Computed values

RPBE on rescaled rev-vdW-DF2 geometries run on Br in place of one Ni atom in the top plane of the ferromagnetic Ni(111) surface, Br displaced from the lattice site after relaxation (remark: the same calculation in rev-vdW-DF2 missed its lab check on pure metals) finished: ΔE_sub for μ(Br) = E(HBr gas) − ½ E(H₂ gas) and μ(Ni) = E(FM solid Ni) = -0.26 eV, impurity segregation energy, E(this site) − E(same site type 4.0 Å deep) = -3.51 eV
PBEsol run on amorphous SiO₂ with 4.1 OH/nm², band of the Si-O stretch of OH bonded to Si (mixed with the motion of the slab's own bonds; bend of OH bonded to Si; one mode per cell) at the reacting site after the step O-H* + SiHCl3 → O-SiHCl2* + HCl, in-plane cell area of 1.5 nm² (remark: one small patch, and a learned potential made the glass; the product may have lower forms) finished: d_avg of the bonds involved in the stretching mode = 1.638 Å
rev-vdW-DF2 on r2SCAN+rVV10 geometries run on SiO₂ glass with six Si atoms per OH group (represented by Si₃₆O₇₅H₆), one Xe atom, passing through a ring of 12 Si and 12 O at one periodic cell's bottleneck, centred 2.36 Å from the nearest atom of the undisturbed structure, closest contact 2.89 Å between Xe of the gas and O of the glass (remark: not checked against measurements; the glass is a bond-switching model) finished: activation energy of permeability (peak of the lowest-barrier path across the glass, gas-phase reference) = 1.29 eV, overall diffusion barrier along the optimal minimum-energy path (MEP) through the glass, referenced to the lowest-energy site = 1.67 eV
r2SCAN with HSE06 band edges run on 4H-SiC in P63mc, interstitial Au, in the growth that favours it most, with chemical potentials relative to the elements of 0 eV for Au (remark: a lower state may be missing; the guest may have taken a host atom's site; not checked against measurements) finished: formation energy (charge +2, Fermi level at VBM) = 7.59 eV
rev-vdW-DF2 run on Cl ligand transfer (C5H5)TiCl3(a) + Al(CH₃)₂(a) → (C5H5)TiCl2(a) + Al(CH₃)₂Cl(a) on the γ-TiAl(110) facet terminated by aluminum (remark: this method puts whole depositions too far uphill) finished: energy of reaction with all species adsorbed separately = -1.24 eV
PBEsol ΔSCF on r2SCAN+rVV10 geometries run on clean NiSi(010) surface (indexed in Pnma with b as the shortest axis), C atom (in CH2F; bonded to 2 H and F, and to Si of the surface) of reacted CH2F2 (split into CH2F (on Si) and F (on Si)), coverage 0.89 × 10¹⁴ cm⁻² (remark: its lab check passed, but had no case like this; the thin slab distorts; the surface is metastable, as it has a lower form; other products may be lower) finished: binding energy of the C 1s photoemission line (zero at the Fermi level, calibrated using one measured line) = 285.47 eV
r2SCAN+rVV10 run on clean α-Al₂O₃(0001) surface with an adsorbed Ni_4 cluster, unreacted with the surface (remark: this method missed its lab check; the flat form isn't level) finished: energy of the heaped or upright form less the flat-lying form = 0.44 eV
ωB97X-D3(BJ) run on gaseous TaCl4(NC4H8)⁻, doublet, anion of: tetrachloro(pyrrolidino)tantalum finished: E_ZPE = 3.385 eV
PBEsol on rescaled r2SCAN geometries run on Al3Sc in Pm-3m, free-standing 1.02 nm thick (100) film, 5 atomic layers, both faces Al-terminated, with 6 H atoms/nm² adsorbed in an ordered layer on the top face, 300 K, current along [011] (remark: not checked against measurements) finished: ballistic electrical conductance per unit width with a rigid -0.2 eV shift of the Fermi level = 5.97 G₀/nm, ballistic electrical conductance per unit width with a rigid -0.1 eV shift of the Fermi level = 7.24 G₀/nm, ballistic electrical conductance per unit width with a rigid +0.1 eV shift of the Fermi level = 7.66 G₀/nm, ballistic electrical conductance per unit width with a rigid +0.2 eV shift of the Fermi level = 7.68 G₀/nm
HSE06 run on w-AlN, P incorporated on the Al sublattice, charge +1, spin 1/2, about Cs symmetry, nucleus: Al with 4 N at 1.86 to 1.93 Å, 3.15 Å from the atom with the most spin, mean of 2 alike (remark: this charge is never the stable one) finished: aluminum-27 nuclear quadrupole coupling eQV_zz/h = 5.42 MHz, η = 0.61, Voronoi atomic spin population ρ = 0.015 electrons, spin-up minus spin-down s occupation in the atom's PAW sphere = 0.003 electrons, atomic p spin population ρ_p (PAW sphere) = 0.004 electrons, d-projected spin magnetization within the atom's PAW sphere = 0.002 electrons
optB88-vdW//rev-vdW-DF2 run on SiClF adsorbed on Si-terminated Mo3Si(110) (remark: the same calculation in rev-vdW-DF2 missed its lab check) finished: energy of formation from HF(g), SiH₄(g), HCl(g) and H₂(g) = -2.88 eV
DD-RSH-CAM run on monoclinic YAl₃N₄ in Cm, Mg incorporated on the Y sublattice, alloy with an ordered atomic arrangement (remark: this method missed its lab check on levels) finished: FWHM at room temperature of the luminescence from electron capture by a centre of charge 0 = 0.62 eV
r2SCAN+rVV10//rev-vdW-DF2 run on the reaction Ru(PF3)5(g) + 15 CH3CH2OH(g) → Ru(s) + 15 CH3CHO(g) + 5 PH3(g) + 15 HF(g) (remark: this method missed its lab check, putting depositions too far uphill) finished: ZPE-uncorrected reaction energy (electronic energies only) = 25.93 eV, reaction free energy at 200 °C with each gas at 1 bar = 8.85 eV, reaction free energy at 300 °C with each gas at 1 bar = 5.92 eV, reaction free energy at 400 °C with each gas at 1 bar = 2.99 eV
harmonic transition-state theory on r2SCAN+rVV10//rev-vdW-DF2 run on bond-breaking step N₂H₄* → NH₂NH* + hydrogen adatom on rhodium (111) with a preadsorbed CH₂CHCH₂ density of 3.0 nm⁻², in-plane cell area 1.01 nm² (remark: the same calculation in rev-vdW-DF2 missed its lab check on clean surfaces' barriers; the slab's lower magnetic state isn't used) finished: lg(k_fwd/s⁻¹) at 200 °C = 7.0, lg(k_fwd/s⁻¹) at 300 °C = 7.9, lg(k_fwd/s⁻¹) at 400 °C = 8.5, log₁₀(k_−1/s⁻¹), reverse step, per site with θ = 1 for each reacting adsorbate, T = 300 °C = 2.8
HISS run on Ge-I, Cu at a substitutional site, overall spin moment 2 μB when the defect charge is -1, 1 μB when it is -2 (remark: the spin is unsure; such values missed their lab check) finished: vertical emission energy for radiative capture of an electron by the defect in charge state -1 = 0.49 eV, vertical optical transition energy for electron ionization at q = -2 = 0.67 eV, vertical photoluminescence energy for hole capture at charge -2 = 0.39 eV, E_opt (vertical), hole photoionization to the valence band from charge -1 = 0.57 eV
DD-r2SCAN run on zinc-blende InP, P-site vacancy, overall spin moment 1 μB when the defect charge is +2, 0 μB when it is +1 (remark: one charge is never the lowest (negative U); one vibration describes it poorly; such values missed their lab check) finished: effective phonon energy at charge +2, +2/+1 configuration coordinate = 6 meV, Huang–Rhys factor on the q = +1 potential energy surface, starting from the q = +2 structure = 66, effective phonon energy at charge +1, +2/+1 configuration coordinate = 10 meV, FWHM at 0 K of the luminescence from electron capture by a centre of charge +2 = 0.14 eV
r2SCAN+rVV10//rev-vdW-DF2 run on tetragonal Al₃Ti (110) in I4/mmm, outer planes as cut: AlTi/Al2/AlTi/Al2 at depths of 0.0/1.4/2.7/4.1 Å, axes: 3.8 × 3.8 × 8.6 Å (remark: not checked against measurements) finished: surface formation energy (at mid-range chemical potentials) = 2.63 J/m²
RPBE run on Ag at the Σ9 symmetric tilt boundary with GB plane (221) and tilt axis [11̄0] in bcc Mo, one solute per 0.89 nm² of boundary area (remark: the same calculation in r2SCAN missed its lab check) finished: segregation energy at the preferred site with respect to the substitutional position in bulk Mo (negative = exothermic) = -1.01 eV
r2SCAN + Boltzmann transport with a constant mean free path run on Nb3Te4 in P63/m, r2SCAN structure (remark: not checked against measurements; without dispersion, so weakly bound layers or chains may lie too far apart) finished: transverse Lorentz-force magnetoresistance Δρ/ρ (mean over three axes, B × MFP = 100 T nm) = 1.4 %, transverse Lorentz-force magnetoresistance Δρ/ρ (mean over three axes, B × MFP = 1000 T nm) = 57 %, longitudinal orbital magnetoresistance Δρ/ρ at Bℓ = 100 T nm, averaged over three axes = 0.69 %, longitudinal orbital magnetoresistance Δρ/ρ at Bℓ = 1000 T nm, averaged over three axes = 18 %
HSE06 on r2SCAN+rVV10 geometries run on isolated slab with 6 metal-atom layers built from bulk P21/c HfO₂ in the (100) orientation, -3% in-plane biaxial strain, unpassivated (remark: not checked against measurements; the k-mesh can miss a band edge) finished: χ (bulk CBM, two-surface average) = 2.56 eV
r2SCAN-D4/SMD//B3LYP-D4 run on aqueous oxidation of the Si-Si bond of SiH2(OH)-SiH2BH3⁻ (a cluster model of boron-doped silicon) by H2O2, microsolvated by 3 additional H2O, c(etchant) = 1 mol/L, oxidation in multiple steps (remark: this method missed its lab check) finished: ΔG‡ at 25 °C (maximum rise in G from the reactants or any prior minimum) = 88.8 kJ mol⁻¹, lg(k/s⁻¹) per bond from Eyring theory at 25 °C and c(etchant) = 1 mol/L = -2.8
PBEsol + Boltzmann transport run on Cu-terminated C2/m CuAl(20-1) with a flat, clean surface, cut with its top layer 0.84 Å above the next (Al) layer, primitive surface cell, cell with β = 125° (remark: the same calculation in r2SCAN missed its lab check on pure metals) finished: 1 - p (0 for a specular surface) = 0.680, direction-averaged (ρ − ρ_bulk)·d per surface of a thick film = 15.94 μΩ cm nm, surface-scattering contribution to the resistivity–thickness product per surface, thick-film limit, current along [010] = 8.31 μΩ cm nm, surface-scattering contribution to the resistivity–thickness product per surface, thick-film limit, current along [102] = 23.52 μΩ cm nm, degree of diffuse electron scattering 1 - p without relaxation (0 when purely specular) = 0.683, (ρ − ρ_bulk)·d per surface of a thick film in the fully diffuse limit = 23.45 μΩ cm nm
HSE06 ΔSCF on r2SCAN+rVV10 geometries run on (2×1)-reconstructed Si(100) surface with each dimer atom capped by one Cl, surface Cl atom (bonded to Mo of the adsorbate; 2.4 Å above the adsorbate-free surface's top heavy atom) beside reacted MoO2Cl2 (turned into Cl3MoO2 (with Cl from the slab, on Si)), coverage 0.85 × 10¹⁴ cm⁻² (remark: its lab check passed, but had no case like this; other products may be lower; less sure, as electrons probably drifted into a level that the hole pulls down) finished: Cl 2p3/2 BE (vs. E_vac of the adsorbate-free surface, one-point calibration to experiment) = 204.30 eV
transition-state theory on optB88-vdW//r2SCAN+rVV10 run on amorphous Si₃N₄ with 4.3×10¹⁴ cm⁻² NH₂ and 4.3×10¹⁴ cm⁻² NH, MoCl5 adsorbed on a full inhibitor layer of CF3COOH (bound by CF3COOH + NH2* → C2O2F3* + NH3; 3.4 per nm²), less one molecule per cell,, A = 1.16 nm² per cell (remark: not checked against measurements; one patch of a glass that a learned potential made; the slab has a lower form; with estimated vibrations) finished: Arrhenius E_a for molecular desorption at 400 °C = 1.20 eV, log10[k_des,mol (s⁻¹)] at 250 °C = 6.5, log10[k_des,mol (s⁻¹)] at 400 °C = 9.1, log10[k_des,mol (s⁻¹)] at 550 °C = 10.7